## paraelectric barium aluminate, (0001) plane strained biaxially by +1.2%
r2SCAN results
remark: doubtful
hole mass (harmonic mean over directions): 2.857 m_e

## tetragonal TaMo₆ in I4/mmm
PET-MAD-S 1.6 (machine-learned potential) results
elastic constant C44: 95.42 GPa
Poisson's ratio (Hill average): 0.262
longitudinal speed of sound in a polycrystal: 5.274 km/s
transverse speed of sound in a polycrystal: 2.996 km/s
elastic Debye temperature: 393.1 K